First-principles data

Hole transport in ordered Sc2Se0.5S2.5 in C2/m, monoclinic was studied in HSE06 + spin-orbit coupling, where its thermopower S with 1e+18 carriers/cm³ at 300 K equals 492 μV/K, its thermopower S with 1e+19 carriers/cm³ at 300 K equals 302 μV/K, its thermopower S with 1e+20 carriers/cm³ at 300 K equals 157 μV/K and its thermopower S with 1e+21 carriers/cm³ at 300 K equals 54 μV/K.